We ran PET-MAD-S 1.6 (machine-learned potential) on orthorhombic AgCu2Hf3 (space group Cmm2) and found that its transverse sound velocity vt of the polycrystalline aggregate is 2.026 km/s and its elastic-constant Debye temperature TD is 259.6 K.
When Cs2SnCl3Br (space group I4mm) is calculated with PBEsol, the formation energy per atom is -1.62 eV atom⁻¹.